Simulation summary

tetragonal CdHf$_2$Mo (P4/mmm, no. 123) | PET-MAD-S 1.6 (machine-learned potential) | lowest zone-center optical phonon frequency (negative if imaginary) 87.30 cm-1
MnRhTe (F-43m) | HSE | net magnetization 1.4 μ_B/atom
tetragonal MgHg$_4$S$_4$Te (I$\bar{4}$m2, no. 119) | MS2 (remark: doubtful: it includes the strain energy of another functional's geometry) | E$_f$ -0.4 eV/atom
monoclinic Zr$_2$TiMoN$_4$ (P2/m, no. 10), under biaxial strain of +1.5% in the (100) plane | PET-MAD-S 1.6 (machine-learned potential) | cell volume per atom 11 A^3/atom
hexagonal BaNbAs$_2$ (P6$_3$/mmc, no. 194) | vdW-DF2 | near-Fermi-level density of states (DOS, window half-width ≈ 0.2 eV) 0.796 states/eV per atom
orthorhombic Mn$_3$HgS$_4$ (Pmm2, no. 25) | WC (remark: not the ground state) | theoretical bandgap energy 0.0 eV
tetragonal Pb$_3$Cd$_2$S$_5$ (I4/mmm, no. 139) | GGA-PBEsol | electron band mass 0.24 mₑ
hexagonal Ti$_4$AlSn (P$\bar{6}$m2, no. 187) | LAK | cell volume per atom 18 A^3/atom
trigonal HfZrTiSe$_6$ (P312, no. 149), under biaxial strain of +1.5% in the (0001) plane | HSE06+D3 | cell volume per atom 25 A^3/atom
NbMoSe4 (P-3m1), -3% uniaxial strain along [11-20] | r2SCAN+D3(BJ) | near-Fermi-level density of states (DOS, window half-width ≈ 0.4 eV) 0.384 states/eV per atom | strain energy 10.13 meV per atom | σ (uniaxial, tension positive) -5.050 GPa
orthorhombic PtNi$_3$Si$_4$ (Cmc2$_1$, no. 36), applied [100]–[010] shear of +2.25% | GGA-PBEsol | near-Fermi-level density of states (DOS, window half-width ≈ 0.4 eV) 0.287 states/eV per atom | strain energy 2.202 meV per atom | tangential stress 2.500 GPa
monoclinic C$_4$H$_8$Cl$_2$N$_8$Zn (P2$_1$/c, no. 14) | r2SCAN+D3(BJ) | hole effective mass m$_h$* harmonically averaged over directions 5.945 mₑ
rhombohedral KScSSe (R3m, no. 160) | LC-ωPBE | theoretical bandgap energy 7.2 eV
rhombohedral Sn$_3$HgSTe$_3$ (R3m, no. 160) | r²SCAN (remark: doubtful: it includes the strain energy of another functional's geometry) | E$_f$ -0.2 eV/atom
Pb4S2SeTe (I-42m) | GGA-PBEsol | E$_f$ -0.2 eV/atom
rhombohedral MgTi$_2$TaO$_6$ (R3, no. 146), under biaxial strain of +0.8% in the (0001) plane | GGA-PBEsol | cell volume per atom 11 A^3/atom